Computed values

rev-vdW-DF2 run on surface reaction PF3_ads → PF2_ads + F_ads on single-crystal Co(0001) (remark: not checked against measurements) finished: reaction energy with each species adsorbed separately = 0.04 eV
DFT-r2SCAN run on RuAl (ruthenium aluminide) (Pm-3m, no. 221), in shear on (110) along [1-10], other stresses relaxed finished: true shear stress at a shear strain of 21% = 18.8 GPa, true shear stress at a shear strain of 23.5% = 20.1 GPa, true shear stress at a shear strain of 24.5% = 19.9 GPa, true shear stress at a shear strain of 25.4% = 19.4 GPa, true shear stress at a shear strain of 26.2% = 18.6 GPa, true shear stress at a shear strain of 28% = 17.0 GPa
DFT-r2SCAN run on alpha-alumina, phosphorus on the oxygen site, in its lowest form at each charge (remark: not checked against measurements) finished: minimum principal component of the elastic dipole tensor, charge state +1, Fermi level at the valence band maximum (positive for expansion) = 13.5 eV, middle eigenvalue of the elastic dipole tensor, charge state +1, EF at the valence band maximum (positive for lattice expansion) = 25.2 eV, maximum eigenvalue of the elastic dipole tensor Pij for q = +1 and EF = E_VBM (positive = expansive) = 39.9 eV
DFT-PBEsol run on polar orthorhombic Hf0.5Zr0.5O2 (space group 29) with cation-site Gd at 6.25% and compensating O vacancies on 1.56% of the O sublattice, (111) film at 0% biaxial strain, one quasi-random Hf15Zr15Gd2O63 cell, uniform polarization reversal through the tetragonal structure (remark: not checked against measurements) finished: ΔEsw (switching barrier) = 48.5 meV per formula unit, energy difference between the reversed and initial states at fixed dopant positions = 19.7 meV per formula unit, spontaneous polarisation along c, taken as half the switched charge = 49.3 μC/cm2
r²SCAN with HSE06 band edges run on bixbyite dysprosium oxide, carbon interstitial (remark: a lower state may be missing; the host's gap may be too narrow; 4f levels left out) finished: (2+/+) level relative to the valence band maximum = 3.00 eV, (2+/+) level's depth below the conduction band minimum = 2.45 eV, (−/2−) level relative to the valence band maximum = 4.61 eV, (−/2−) level's depth below the conduction band minimum = 0.84 eV
binary-encounter-Bethe (BEB) theory on Hartree-Fock orbitals with an ωB97M-V threshold run on gaseous SiH3(StBu), name: (tert-butanethiolato)silane (remark: not checked against measurements) finished: total electron ionization cross section at 70 eV = 18.2 Å², total electron ionization cross section at 100 eV = 17.4 Å², total electron ionization cross section at 200 eV = 13.5 Å², total electron ionization cross section at 500 eV = 7.71 Å², total electron ionization cross section at 1000 eV = 4.62 Å²
transition-state theory on HSE06-D3(BJ)//r²SCAN+rVV10 run on non-crystalline SiO2 with 4.1 surface OH groups per square nanometer, reaction O-H* + Hf(MeCp)2Me2 → O-Hf(MeCp)2Me* + CH4 (Hf(MeCp)2Me2 = dimethylbis(methylcyclopentadienyl)hafnium) at a full inhibitor layer of bis(dimethylamino)dimethylsilane (bound by SiMe2(NMe2)2 + H* → SiC4H12N* + C2H7N; 2.1 per nm²), less one molecule per cell,, 1.45 nm² cell, gas at 10 Pa (remark: not checked against measurements; one patch of a glass that a learned potential made; the reference layer relaxed to a lower form; the slab has a lower form; with estimated vibrations) finished: Arrhenius activation energy at 250 °C, relative to the adsorbed state = 0.89 eV, lg(k/s⁻¹) for the reaction starting from the adsorbed state, 250 °C = 3.4, decadic logarithm of the reverse reaction rate constant, k in s⁻¹, at 250 °C = -8.7, log10 of the reactive sticking probability at 250 °C = -6.3
r²SCAN on HSE06 geometries run on rutile tin dioxide, magnesium on the tin site, charge -1, spin 1/2, about Cs symmetry, nucleus: O with 2 Sn at 2.14 to 2.17 Å and 1 Mg at 2.20 Å, with the most spin (remark: in a test radical the isotropic part was over 25% off the all-electron value) finished: isotropic ¹⁷O hyperfine constant A_iso = -85.4 MHz, electron–nuclear dipolar coupling constant T for ¹⁷O (A∥ = A_iso + 2T) = -108 MHz
rev-vdW-DF2 run on CHCHCC* → C2H2* + C2* on Si-terminated CoSi2(111) finished: carbon–carbon distance in the transition structure (bond being broken) = 2.06 Å, ν_imag of the transition state (magnitude, slab frozen) = 242 cm⁻¹, net Bader charge of the adsorbate at the transition state = -2.69 e, ZPVE correction to the forward barrier height = -0.07 eV
DFT-r2SCAN run on amorphous InGaZnO4, O atom (bonded to 2 In and 2 Ga; 2.35 Å from the defect) at interstitial H (charge +1; as a hydroxyl; nearest metals Ga at 2.4 Å, Zn at 2.4 Å, Zn at 2.5 Å, Zn at 2.8 Å and Ga at 2.9 Å) (remark: such values missed their lab check; a learned potential made the glass) finished: ¹⁷O quadrupolar coupling constant C_Q = 2.75 MHz, quadrupolar asymmetry parameter ηQ = 0.79
PBEsol with spin–orbit coupling + Boltzmann transport run on Al adatom on fcc Ir(111), one per surface cell, 102 Å² surface cell (remark: the same calculation in r2SCAN missed its lab check) finished: fraction of drift momentum lost in surface scattering, 1 - p (0 if specular) = 0.645, surface-scattering contribution to the resistivity–thickness product per surface, thick-film limit = 4.02 μΩ cm nm, σ_diff per defect = 15.4 Å², Δ(ρd) at 1 defect/nm², relative to the clean surface = 0.96 μΩ cm nm
DFT-r2SCAN run on F on O's site in amorphous In-Ga-Zn oxide (In:Ga:Zn = 2:1:2), mean over sites, Fermi level at the conduction band minimum, against ½F2 and ½O2 (remark: a learned potential made the glass; not checked against measurements; some sites trap no further electrons) finished: defect formation energy E^f[X^q] for q = +1 = -1.17 eV